Ir(111), with a quarter layer of O in fcc hollows (2×2), Cr atom (in C4CrO4; bonded to 4 C, and to 3 Ir of the surface) of reacted Cr(CO)6 (split into C4CrO4 (on Ir), CO2 (with O from the slab, with no bond to the surface) and CO (on Ir)), coverage 0.98 per nm² | r²SCAN on r²SCAN+rVV10 geometries (remark: other products may be lower) | ground-state Bader charge of Cr 1.16 e | q_Bader(Cr) with the core hole (hole charge included) 0.91 e | Bader electron gain ΔN of the adsorbate in response to core ionization (overestimates the transferred charge) 0.97
clean Ru(0001), band of the C-H stretch of CH3 bonded to Ru and Si (the higher in wavenumber of 2 such; 2 modes per cell) at the reacting site after the step SiHMe3 → SiMe3* + H*, A_cell = 1.0 nm² | rev-vdW-DF2 (remark: the product may have lower forms) | mean bond length ⟨r⟩ of the stretching bonds 1.103 Å
shorted capacitor of tetragonal (P4mm) PbTiO3 (001) between Ru(0001) electrodes, 11 cation planes thick, ending in TiO2, hcp Ru strained to fit the film, abrupt single-domain model, at the interface that the polarization points away from | r²SCAN+rVV10 (remark: not checked against measurements) | interfacial separation (outermost film cations to first electrode plane) 2.54 Å | buckling Δz of the first electrode plane 0.25 Å | total Bader charge in the interface-side half of the electrode slab 3.04 e/nm² | ⟨q_Bader⟩ of the film's outermost O atoms -1.14 e | largest outward offset of the film's O from its terminal cation layer 1.00 Å
gas-phase reaction Ti(C5Me5)H(OMe)2 → Ti(C5Me5)(OMe) + MeOH | PBE0-D3(BJ) (remark: not checked against measurements; the saddle lies below the separated products; the products need a change of spin) | single-step entropy of activation, ΔS‡, at 298 K and 1 bar 7 J/(mol K)
a free-standing (011) film of 12 cation layers cut from polar orthorhombic (Pca21) ZrO2, polar axis c, with 3 H2O taken up on each face and 1 × (H⁺ taken off on the positive face and H⁺ added on the negative face) per 38 Å² cell | r²SCAN on r²SCAN+rVV10 geometries (remark: not checked against measurements) | surface energy σ (mean of both faces, relative to the crystal and free H2O at 0 K) -0.17 J m-2 | energy with respect to the bulk monoclinic (P21/c) phase and isolated H2O at 0 K 16.8 meV per cation
alpha-aluminium oxide (R-3c), Hf_Al-Cl_O associate, minimum-energy configuration at every charge state | HSE06 hybrid DFT (remark: the pair may not be bound; not checked against measurements) | ΔV_rel (q = +2, E_F = E_V) 21.4 Å^3 | relaxation volume in charge state +2 with the Fermi level at the conduction band minimum 37.8 Å^3 | dΔE_f/dε for (001) in-plane biaxial strain (positive in tension), q = +2, ε_F = 0 at the VBM -419 meV/% | strain sensitivity of the defect formation energy under [100] uniaxial tensile stress, signed minimum over orientations (q = +2, Fermi level at VBM) -182 meV/% | upper limit over orientations of the formation energy vs. tensile strain slope, uniaxial stress along [100], charge +2, Fermi energy at the valence band edge -127 meV/%
As vacancy with added F near the Al2O3/As-terminated GaAs(001) interface, 0.7 Å inside the GaAs from interface 1, where its top As-terminated (001) surface meets Al2O3 | HSE06 hybrid DFT (remark: one site in one model; its depth differs with its charge) | total spin magnetic moment (q = 0) 0.00 Bohr magnetons | nearest-neighbour distance of the F atom (F–Al), q = 0 1.748 Å | intrinsic atomic orbital (IAO) partial charge of F in charge state 0 -0.51 e
clean W(110), one impact of a neutral 25 eV O atom, normal incidence, impact line 0.87 Å from a top W atom and 0.84 Å from another W atom 2.1 Å below the top, slab at 0 K | PBEsol molecular dynamics (remark: not checked against measurements; one trajectory, not a mean) | final translational energy E_f of scattered O 17.41 eV | energy ratio E_1/E_0 of the scattered O projectile 69.6 %
zirconium(IV) carbide (Fm-3m), dissolved Rh, chemical-potential range limited by precipitation of the pure elements or by vacancies forming spontaneously, without other compounds as competing phases | RPBE on r²SCAN geometries (remark: not checked against measurements) | Q_int (equilibrium, Zr-rich, from the most stable site) 4.21 eV | Q_int (equilibrium, C-rich, from the most stable site) 5.07 eV
(110) surface of silicon with every outermost atom terminated by a single hydrogen atom, etch step (*Si)SiH3 + *Si-H → *Si-*Si + SiH4(g) (SiH4 leaving, with a neighbour's H; once the site has reacted with 2 H2), 1.25 nm² slab model | rev-vdW-DF2//r²SCAN+rVV10 (remark: r2SCAN+rVV10 missed its lab check on desorption; may include the relief of strain in an etched pit) | net energy change of the reaction ending in isolated products 0.03 eV | E_des of the gaseous product 0.24 eV
one helium atom introduced into the amorphous Ta36Si14N50 structure, mean of the supercells, without zero-point correction | PBEsol on rescaled r²SCAN geometries (remark: not checked against measurements; a cell of the glass isn't fully settled; the settled glass's own saddles weren't calculated, which makes the barrier unsure; the glass itself settled at a site, which makes this unsure; a most stable site has a host atom moved to another place, and a lower one may have been missed; for H in metallic glasses such barriers are mostly above the measured ones; a learned potential made the glass) | diffusion barrier 2.49 eV
a single Os adatom on monolayer 1T-HfS2 | transition-state theory on rev-vdW-DF2 (remark: the same calculation in r2SCAN+rVV10 missed its lab check on barriers; assumes that the spin changes freely along the path; the prefactor is assumed, and may be tenfold off) | per-path rate constant for hopping in the lowest-barrier direction at 25 °C 1900 s⁻¹ | per-path rate constant for hopping in the lowest-barrier direction at 100 °C 190000 s⁻¹ | per-path rate constant for hopping in the lowest-barrier direction at 250 °C 4.1e+07 s⁻¹ | per-path rate constant for hopping in the lowest-barrier direction at 400 °C 8.5e+08 s⁻¹
Ru(C3H2O4)2(OH)(H2O)²⁻ (aq), octahedral, doublet, ligand bound by 4 carboxyl O; ligand, in any protonation state: malonate | B3LYP-D4/C-PCM with no outer waters | O-H bond distance (most positive H) 0.972 Å | ZPVE 389.6 kJ mol⁻¹ | ruthenium coordination number (CN) 6
wurtzite gallium mononitride, Sn_Ga-Mn_Ga associate, spin magnetic moments of 4 and 5 μB in charge states +1 and 0, respectively | DD-r²SCAN + one-dimensional multiphonon theory with HSE06 coupling (remark: other routes probably dominate; such values missed their lab check badly, and real capture can be far faster) | direct NMP electron capture cross section, 300 K, charge state +1 1.5e-21 cm²
cadmium(II) telluride (F-43m), (100)-oriented surface, relaxed 1×1 slab, thickness 19.7 Å, interlayer spacing at the cut 1.64 Å, one side Te-terminated and the other Cd-terminated | r2SCAN meta-GGA (remark: the clean faces are a reconstruction, which may need heat to form; may depend on the slab's thickness) | vacuum work function (on the side cut with Te outermost) 6.03 eV | vacuum work function (on the side cut with Cd outermost) 4.06 eV
tungsten monocarbide (P-6m2), WC prototype, relaxed (0001)[1-100] shear at fixed hydrostatic pressure P = 8 GPa, stress and strain referenced to the unsheared crystal at P | DFT (PBEsol) | shear stress based on instantaneous area at a shear strain γ of 1.4% 4.75 GPa | shear stress based on instantaneous area at a shear strain γ of 3.5% 11.8 GPa | shear stress based on instantaneous area at a shear strain γ of 7% 22.9 GPa | shear stress based on instantaneous area at a shear strain γ of 10.5% 32.6 GPa | shear stress based on instantaneous area at a shear strain γ of 14% 38.6 GPa | shear stress based on instantaneous area at a shear strain γ of 15.8% 39.6 GPa
SiO2(101) (α-cristobalite, 4.9 single silanols/nm²), reaction O-SiH2(SiH3)* + H2O → O-SiH2(OH)* + SiH4 (co-reactant's ligand exchange; following O-H* + Si3H8 → O-SiH2(SiH3)* + SiH4; the grafted Si is bonded to one O of the surface), lateral cell size 1.63 nm² | transition-state theory on HSE06-D3(BJ)//r²SCAN+rVV10 (remark: r2SCAN+rVV10 missed its lab check on barriers) | log10 of the barrier-crossing rate in s⁻¹ per vacant site from the gas phase at 100 °C and 1 Torr -10.5 | log10 of the barrier-crossing rate in s⁻¹ per vacant site from the gas phase at 200 °C and 1 Torr -8.1 | log10 of the barrier-crossing rate in s⁻¹ per vacant site from the gas phase at 300 °C and 1 Torr -6.6 | log10 of the barrier-crossing rate in s⁻¹ per vacant site from the gas phase at 400 °C and 1 Torr -5.4 | log10 of the first-order rate constant in s⁻¹ for barrier crossing from the adsorbed state at 100 °C -8.6 | log10 of the first-order rate constant in s⁻¹ for barrier crossing from the adsorbed state at 200 °C -4.4
gaseous Mg(iPr)2, name: diisopropylmagnesium | binary-encounter-Bethe (BEB) theory on G0W0 levels//ωB97X-D3(BJ) (remark: not checked against measurements) | total ionisation cross section σ_ion for 8 eV electrons 0.0390 Å² | total ionisation cross section σ_ion for 10 eV electrons 0.713 Å² | total ionisation cross section σ_ion for 12 eV electrons 1.69 Å² | total ionisation cross section σ_ion for 15 eV electrons 4.32 Å² | total ionisation cross section σ_ion for 20 eV electrons 9.59 Å² | total ionisation cross section σ_ion for 30 eV electrons 16.6 Å²
thermal atomic layer deposition of CoSi2 on Co/Si-terminated CoSi2(110), first dose [Co(iPr-amd)2], second dose SiH3Cl, doses: 10 Pa for 2 s then 100 Pa for 10 s, with 5 s purges, iPr-amd: N,N'-diisopropylacetamidinate | a mean-field microkinetic model on RPBE//rev-vdW-DF2 (worse than guessing on published processes) (remark: this model missed its lab check; the precursor already loosens a ligand as it lands; the model has no sink for the precursor's carbon, so any that stays limits growth; the precursor may be bound too weakly, as this method favours another spin; saturation is unsure, as dense layers rebuild the surface; no growth of CoSi2; that may be false, as this functional puts deposition too far uphill; not yet steady) | net Co growth per cycle at 100 °C 0.00 atoms/nm² | net Si growth per cycle at 100 °C 0.0077 atoms/nm²
zinc-blende AlAs (F-43m), interstitial P, charge -1 | r2SCAN meta-GGA | d(P–Al) to the closest Al atom 2.26 Å | k_stretch(P–Al) for the nearest Al 9.8 eV/Å² | d(P–As) to the closest As atom 2.31 Å | k_stretch(P–As) for the nearest As 9.9 eV/Å² | phosphorus–aluminum separation for the 2nd to 3rd closest neighbouring aluminum atoms 2.41 Å | radial force constant k_r between P and each of the 2nd to 3rd closest neighbouring Al atoms 4.5 eV/Å²
amorphous In-Ga-Zn oxide (In:Ga:Zn = 3:1:1), O atom (neighbours In at 1.99 Å (which has 4 O), In at 2.12 Å (5 O), In at 2.13 Å (6 O)), defect-free, quenched sample 6, 1 eV broadening, energy scale calibrated to ZnO's measured peak | r²SCAN with half a core hole (remark: not checked against measurements; a learned potential made the glass) | maximum cross-section σ_max of the 1st of 3 O K-edge absorption peaks 1.12 Mb | σ_abs at O K-edge peak 2 of 3 0.95 Mb | O K-edge XANES peak cross-section (peak 3 of 3) 0.54 Mb
non-crystalline In–Ga–Zn oxide with [In]:[Ga]:[Zn] = 3:1:2, Zn atom (bonded to 5 O; 3.76 Å from the defect) at an O vacancy with one H 4.0 Å away (charge -1; as H on metal; the missing O was bonded to 2 In and 2 Zn; the metals nearest to the vacant site are In at 1.3 Å, In at 1.7 Å, In at 2.8 Å, Zn at 3.8 Å and Ga at 3.8 Å) | HSE06 on r²SCAN geometries (remark: such values missed their lab check; a learned potential made the glass; metals trap two of the electrons, and in HSE06 such forms are almost never as stable as charge +1) | QCC C_Q for Zn-67 9.5 MHz
polar orthorhombic (Pca21) Hf0.5Zr0.5O2 with Gd on 12.5% of the cation sites and F on 6.25% of the anion sites, stress-free, one quasi-random Hf14Zr14Gd4O60F4 cell, single domain, axis 1 the long one and 3 along the polarization as counted from fluorite | r²SCAN+rVV10 (remark: not checked against measurements) | e33 piezoelectric coefficient -1.43 C m⁻² | e31 piezoelectric coefficient -1.28 C m⁻² | e32 piezoelectric coefficient -1.41 C m⁻² | e15 piezoelectric coefficient -0.17 C m⁻² | e24 piezoelectric coefficient 0.65 C m⁻²
charge-compensated Al/Y co-doped polar orthorhombic HfO2 (Pca2_1) with Al on 3.12% and Y on 3.12% of cation sites and vacancies on 1.56% of O sites, stress-free, Hf30AlYO63 SQS supercell, one configuration | DFT (PBEsol) | ⟨ε^S⟩, static relative permittivity 22.4 | clamped static relative permittivity along a (long axis) 19.4 | static relative permittivity ε_r along the b axis at constant strain 24.4 | κ along the polar axis c (static, fixed strain) 23.3